compound	case	method	remark	q_Bader(molecule) [e]	guest molecule bond length [angstrom]	max. glass-atom displacement [angstrom]	strain energy E_strain of the host glass [eV]
porous organosilicate glass (SiCOH) with two methyl groups to three Si (modelled as Si27C18O45H54)	one CO molecule, at one cell's bottleneck, centred 2.93 Å from the nearest atom of the undisturbed glass, closest contact C to H 2.85 Å, at the transition state	r2SCAN+rVV10	the glass is a bond-switching model; what the saddle joins is unconfirmed; a lower path may be missing; the top is approximate, as no saddle converged	-0.01	1.136	0.15	0.00
amorphous-phase SiO2	one Cl2 molecule, TS geometry at one supercell's bottleneck, ringed by 9 Si and 9 O atoms and centred 2.17 Å from the nearest atom of the empty host, with a closest Cl–O contact of 2.71 Å	r2SCAN+rVV10	a learned potential made the glass	0.02	1.983	0.59	0.81